First-principles data

DD-r²SCANH predicts that Se substituting for I in Cs5Br3I2 in C2/m (1 in 6) has a calculated HOMO-LUMO energy gap ΔE$_{HL}$ of 3.914 eV, a total spin magnetic moment of the cell of 1 Bohr magnetons and a largest single-site spin moment (m$_{max}$) of 0.519 Bohr magnetons.
r²SCAN predicts that substitutional Co on the Cu site (next to 5 Al, 2 Cu and 3 Pt) in Pt$_2$Cu$_3$Al$_4$ intermetallic in P2/m, #10 (substitution level 1/12) has an energy of substitution of 0.01 eV.
DFT-LDA gives the (010) face of palladium antimonide Pd$_3$Sb$_2$ in Ibam, #72 (16.3-Å-thick slab) (remark: doubtful: it includes the strain energy of another functional's geometry) a surface energy γ of 0.83 J/m^2.
HSE gives a neutral Au vacancy in ZrAuInSn in Pmmm (32-atom cell, from the pure elements) (remark: doubtful: it includes the strain energy of another functional's geometry) an energy of formation of 1.00 eV.
DFT-LDA predicts that a neutral missing Y atom in rocksalt yttrium monoselenide (supercell of 32 atoms, under selenium-rich conditions) (remark: doubtful: it includes the strain energy of another functional's geometry) has an energy of formation of -2.57 eV.
rev-vdW-DF2 predicts that substitutional C on the Se site in 1T-titanium diselenide in P$\bar{3}$m1, #164 (substitution level 1/18) has a mean density of states in a window of roughly ±0.4 eV centred on E$_F$ of 0.290 states/eV per atom.
HSEsol predicts that a slab model of the (100) surface of Tl$_2$HSBr (approximately 12 Å thick, indexed in the unit cell of the ordered structure) has an IP of 5.31 eV.
GGA-PBEsol predicts that substitutional Mn on the vanadium site in shcherbinaite (vanadia) (substitution level 1/8) has a total spin magnetic moment of the cell of 2 Bohr magnetons.
r²SCAN predicts that Ru$_6$Co$_6$Cu$_3$Ni intermetallic in Fmm2, #42 (remark: doubtful) has an E$_f$ of 0.19 eV/atom.
AM05 predicts that TaNbMnRu3 in I4/mmm (remark: doubtful: it includes the strain energy of another functional's geometry) has an E$_f$ of -0.16 eV/atom.
HSE gives the (110) face of lanthanum copper fluoride LaCu$_2$F$_6$ in C2/m, #12 (14.7-Å-thick slab) a net magnetization of 0.11 μ_B/atom.
r²SCAN+SOC predicts that Nb5Si2P in Fmmm has a mean density of states in a window of roughly ±0.4 eV centred on E$_F$ of 0.487 states/eV per atom.
BEEF-vdW predicts that the (001) face of rhodium indium selenide Rh$_4$InSe$_8$ in F$\bar{4}$3m, #216 (5.3-Å-thick slab) has a workfunction of 5.16 eV.
GGA-PBEsol predicts that Ba$_3$Zn$_2$Sn$_3$Pb intermetallic in Cm, #8 has an atomic volume of 31.9 A^3/atom.
r²SCAN+rVV10 gives a two-dimensional crystal of tantalum manganese sulfide TaMn$_2$S$_6$ in C2/m, #12 (2-layer slab) a workfunction of 5.35 eV.
r²SCAN predicts that YbCd$_2$ intermetallic in P6$_3$/mmc, #194 has a unit cell dimension a of 5.961 Å, a unit-cell parameter c of 9.426 Å, a crystal density of 9.111 g/cm^3, a nearest-neighbor distance averaged over all atoms of 3.069 Å and a min. internuclear distance of 2.909 Å. Measurements on it find a = 5.991, c = 9.596 Å (MgZn2 type (C14)).